Computed values

Crystal	Space group	Case	Method	Remark	Result	experiment
LiSbSn$_{2}$O$_{6}$	R3	-	DFT (PBE)	-	static permittivity 34	-
PtPdF$_{8}$	C2	-	DFT (PBE)	-	volume 14 Å³/atom	-
cubic K$_{2}$LiAlF$_{6}$	-	-	SevenNet-0 (machine-learned potential)	-	energy of formation -3.2 eV/atom	-
MgZnSn$_{2}$O$_{6}$	R3	neutral tin vacancy (site 1 of 2), 40-atom cell, μ$_{i}$ = μ$_{i}$(pure element)	DFT (PBE)	-	defect formation energy 9.5 eV	-
Cd4HgTe5	R3m	(11-20) surface, 9.2 Å film	PW91	doubtful: it includes the strain energy of another functional's geometry	surface energy 0.2 J/m2	-
TiS$_{2}$	P-3m1	ultrathin sheet, 3-layer stack	DFT-LDA	doubtful	density of states within about 0.2 eV of the Fermi level 0.183 states/eV per atom	-
(100) Hf$_{3}$ZrN$_{4}$ surface	Imm2	4.7-Å-thick slab	r²SCAN+rVV10	doubtful: it includes the strain energy of another functional's geometry	surface energy 2.9 J/m2	-
(0001) beta-Si$_{3}$N$_{4}$ surface	-	5.9-Å-thick slab	DFT (PBE)	-	surface energy 2.6 J/m2	Si3N4 (phase not stated): mean surface energy = 1.8 J/m² (clean powder surface)
CdHgSeTe	P3m1	-	PET-MAD-S 1.6 (machine-learned potential)	-	energy of formation -0.4 eV/atom	-
SnSi$_{4}$C$_{5}$	P3m1	neutral silicon vacancy (site 4 of 4), 30-atom supercell	DFT (PBEsol)	doubtful: the moment doesn't fit the electron count, so bands are partly filled on this k-mesh	net spin moment of the cell 1.675 μB; largest spin moment on one atom 0.223 μB	-
ScCdAlO4	R3m	-	PW91	-	theoretical band gap 2.1 eV	-
LaRhGe$_{3}$	Fmm2	neutral germanium-on-rhodium antisite defect, +1.2% biaxial strain in the (110) plane of the ordered structure, 25-atom supercell, referenced to the pure elements	PET-OMAD-S (machine-learned potential)	-	defect formation energy 2.9 eV	-
Li2TiMoO6	R3	-	r²SCAN0	-	theoretical widest gap near the Fermi level 4.921 eV; theoretical gap between filled and empty levels 4.921 eV	-
MgZnSi$_{2}$N$_{4}$	P2$_{1}$	neutral magnesium-on-zinc antisite defect, 32-atom cell, μ$_{i}$ = μ$_{i}$(pure element)	DFT (PBE)	doubtful: it includes the strain energy of another functional's geometry	defect formation energy -1.4 eV	-
ZrSi4GeN8	I-4	neutral Ge-on-Si antisite, 28-atom cell, from the pure elements	DFT (r2SCAN)	-	defect formation energy 2.5 eV	-
Zr$_{2}$Sn$_{2}$S$_{4}$Te$_{3}$Se	-	ultrathin sheet	HSE03	doubtful: this k-mesh is coarse for a metal	work function 5.5 eV	-